compound & system & theory & remark & number of conduction-band electrons per donor \\
\hline
hydrogen-doped TiO2 in the anatase (I41/amd) structure (H on 0.781% of O sites, 4.6×10²⁰ H atoms per cm³) & periodic array of neutral dopants, at the undoped r2SCAN lattice, no spin-orbit coupling & LAK on r2SCAN geometries & not checked against measurements & 1 \\
InAlP2 (P-4m2) with 6.25% of the P sites occupied by Te (1.4×10²¹ cm⁻³) & ordered alloy, periodic array of neutral dopants, at the undoped r2SCAN lattice, no spin-orbit coupling & r²SCAN & not checked against measurements & 1 \\
cubic BN (F-43m) with Se on 3.12% of the N sites (2.7×10²¹ cm⁻³) & periodic array of neutral dopants, at the undoped r2SCAN lattice, no spin-orbit coupling & TASK on r2SCAN geometries & not checked against measurements & 1 \\
Se-doped 3C-SiC (F-43m, 7.6×10²⁰ cm⁻³, 1.56% of C sites substituted) & periodic array of neutral dopants, at the undoped r2SCAN lattice, no spin-orbit coupling & r²SCAN & not checked against measurements & 2 \\
Si-doped InN (P63mc, 2.78% of In sites substituted, 8.9×10²⁰ cm⁻³) & periodic array of neutral dopants, at the undoped r2SCAN lattice, no spin-orbit coupling & TASK on r2SCAN geometries & not checked against measurements & 1 \\
GaP (F-43m) with Te on 6.25% of the P sites (1.5×10²¹ cm⁻³) & periodic array of neutral dopants, at the undoped r2SCAN lattice, no spin-orbit coupling & r²SCAN & not checked against measurements & 1 \\
β-Ga2O3:P (C2/m, [P] = 6.3×10²⁰ cm⁻³, on 1.67% of Ga sites) & periodic array of neutral dopants, site beside 4 O, at the undoped r2SCAN lattice, site symmetry m, no spin-orbit coupling & TASK on r2SCAN geometries & not checked against measurements & 2 \\
ZnSe (F-43m) with I replacing 3.12% of the Se atoms (6.9×10²⁰ cm⁻³) & periodic array of neutral dopants, at the undoped r2SCAN lattice, no spin-orbit coupling & TASK on r2SCAN geometries & not checked against measurements & 1 \\